## triclinic Na2FeU2(C2O4)6·4H2O (space group No. 2)
r2SCAN+U results
ΔHf: -1.6 eV per atom

## cubic HfMgRhZn (space group No. 216)
r²SCAN results
average Bader charge of Mg: 1.58 e
average Bader charge of Hf: 1.47 e
average Bader charge of Rh: -2.15 e
average Bader charge of Zn: -0.90 e

## orthorhombic LiNi2O4 (space group No. 74)
r2SCAN+U results
Nv at 300 K: 4.9e+19 cm^-3
E(VB) − E(VB−1) in the spin channel of the valence-band maximum: 0.04 eV
energy spacing ΔE between the α- and β-spin valence-band tops: 1.21 eV

## monoclinic InO6RuSr2 (space group No. 14)
r²SCAN results
largest spin magnetic moment in an atom-centered sphere: 1.59 μ_B
energy by which the best altermagnetic configuration is favored over the best non-altermagnetic one: -1.8 meV per magnetic atom